W<sub>2</sub>HfCN<sub>2</sub> (P3m1, no. 156) (at a pressure of 6 GPa) was studied in r²SCAN, where its D(E) averaged from about 0.2 eV below to about 0.2 eV above E<sub>F</sub> equals 0.403 states/eV per atom.
Within GGA-PBE, cubic strontium titanate (Pm-3m, no. 221) ((001) in-plane biaxial strain of +2%) is found to have a strain energy per atom of 10.46 meV/atom and a ⟨σ<sub>∥</sub>⟩ (tension positive) of 6.453 GPa.
Within GGA-PBEsol, Ba<sub>3</sub>B<sub>2</sub>As<sub>4</sub> (P2<sub>1</sub>2<sub>1</sub>2<sub>1</sub>, no. 19) is found to have a calculated density of 4.484 g/cm3, an average nearest-neighbor distance ⟨d<sub>NN</sub>⟩ of 2.299 angstrom, a unit-cell parameter a of 4.766 angstrom, a lattice constant b of 13.50 angstrom, a lattice parameter c of 16.89 angstrom and a mean first-shell distance ⟨R⟩ for the As site of 1.866 angstrom.
Within GGA-PBEsol, aluminum vanadate (P-42<sub>1</sub>m, no. 113) (at a pressure of 16 GPa) is found to have a computed energy gap of 0.86 eV.